Simulation summary

Compound; Symmetry; System; Theory; Remark; a_iso(¹⁴N) [MHz]; ¹⁴N dipolar HFCC A_dip (A∥ = A_iso + 2A_dip) [MHz]
beta-silicon nitride; #176; V_N–C_N complex, charge -1, spin 1/2, on the N site with 3 Si at a mean 1.73 Å and the N site with 3 Si at a mean 1.74 Å, about Cs symmetry, nucleus: N with 3 Si at 1.72 to 1.77 Å, 4.22 Å from the atom with the most spin, mean of 2 alike; r²SCAN on HSE06 geometries; in a test radical the isotropic part was over 25% off the all-electron value; 9.52; 1.23